Calculated properties

| Compound | Space group | System | Method | Result |
|---|---|---|---|---|
| Pr3Ga5O12 | Ia-3d | ion: Cu, by: interstitial, directions: 1 | a search for hops corrected in HSE06 (with a learned potential, which alone relaxed some or all structures) | migration barrier for interstitial Cu along the easiest path, by HSE06 0.32 eV |
| PbZrS3 | Pnma | - | hybrid DFT (HSE06) | calculated band gap 2.02 eV |
| Sc2BiSe | P63/mmc | - | DFT (r2SCAN) | shear modulus 46 GPa; Young's modulus 114 GPa |
| Mg8Al8PO8N7 | P1 | - | hybrid DFT (HSE06) | volume 11.6 Å³/atom |
| Ba2GaSnN | P21/m | - | DFT (r2SCAN) | formation energy -0.77 eV/atom |
| La4Sc4BO10 | C2/m | - | DFT (r2SCAN) | largest atomic moment 0.37 μB; magnetisation 0.00 T; lead of parallel spins over the best other order -34.9 meV per magnetic atom |
| Pt2Te3 | R-3m | - | rev-vdW-DF2 | formation energy -0.37 eV/atom |
| NbNi4(011) surface | Imma | no spin | DFT (r2SCAN) | surface energy 2.49 J/m2 |